Si$_{0.5}$Ge$_{0.5}$(100)-(2 × 1) with singly H-capped dimer atoms and 1.6 × 10¹⁴ cm⁻² of H replaced by Cl, recoil ejection of Cl from the surface, outermost Cl coordinated to 1 Si of the surface, kicked straight out along the normal, lateral cell area 1.22 nm², 0 K / r²SCAN molecular dynamics (remark: not checked against measurements) / outward kinetic energy left to the Cl once it has escaped (estimated after a recoil of 4.993 eV): 0.15 eV / outward kinetic energy left to the Cl once it has escaped (estimated after a recoil of 6.125 eV): 1.49 eV